Computed values

GGA-PBEsol gives the Sr₂MgPt₂Sn₃(0 1 0) surface (space group No. 8) (4.4 Å film) a computed band gap Eg of 0.00 eV.
GGA-PBEsol predicts that the Hf₅In(10-10) surface (space group No. 189) (14.1 Å film) has an E_vac − EF of 3.34 eV.
HSE gives a selenium substitutional on chlorine in a sheet of CoO₈Cl₂ (1 in 6) a computed HOMO-LUMO gap of 0.940 eV, a net spin magnetisation per cell of 10 μ_B and a maximum site-projected spin moment of 3.128 μ_B.
HSE predicts that the MoPt₅Cu₄(1 0 1) surface (space group No. 123) (8.2 Å film) (remark: doubtful: it includes the strain energy of another functional's geometry) has a surface energy γ of 2.02 J m-2.
r²SCAN predicts that a calcium substitutional on barium in BaSn₂Ge₂ (space group No. 139) (1 in 5) (remark: doubtful) has a substitution energy E_sub of 1.08 eV.
HSE12 gives a (100) slab of CaPd₂InGa (about 9 Å thick (on the ordered crystal's own axes), with Sn for the outermost Ga) a DOS near EF (about ±0.2 eV) of 0.425 states/eV per atom.
HISS gives the MgHg₂Te₃(1 0 0) surface (space group No. 36) (6.9 Å film) an E_vac − E_VBM of 6.25 eV.
PBEsol+DMFT predicts that Mn6FeCo (space group P4/mmm) has a maximum long-time d-shell magnetic moment in the paramagnetic phase of 0.708 μ_B and a largest instantaneous d-shell magnetic moment of 2.166 μ_B.